{"compound": "Cd3Zn3S2Se4", "space_group": "P3m1, #156", "method": "LDA", "formation energy [eV/atom]": -0.63}
{"compound": "MgZnCd5O7", "space_group": "Cm", "method": "MACE-MPA-0 (machine-learned potential)", "formation energy [eV/atom]": -1.42}